Crystal & Case & Functional & Remark & Bader charge of the reacting O atom at the transition state [e] & Bader charge of the reacting H atom at the transition state [e] & Bader charge of the reacting Zn atom at the transition state [e] & Bader charge of the reacting C atom at the transition state [e] \\
\hline
OH-covered a-SiO$_{2}$ with 4.1 OH nm⁻² & reaction O-H* + O-ZnMe* → (O)2Zn* + CH4 (later ligand exchange; following O-H* + ZnMe2 → O-ZnMe* + CH4; the grafted Zn is bonded to one O of the surface), 1.45 nm² cell & r²SCAN+rVV10 & one patch of a glass that a learned potential made & -1.48 & 0.44 & 1.27 & -0.48 \\